When C3HfNbTi in Imm2, No. 44 is calculated with mBEEF, the electronic DOS in a window of about ±0.2 eV centered on the Fermi energy is 0.256 states/eV per atom.